First-principles data

[AM05] VNiSi in Pnma, +2.4% uniaxial strain along [001]: DOS near E_F (about ±0.4 eV) = 0.765 states/eV per atom
[r2SCAN+rVV10] CoSbS₃ in C2/m: Sb-site bond length averaged over the 4 nearest neighbours = 2.633 Å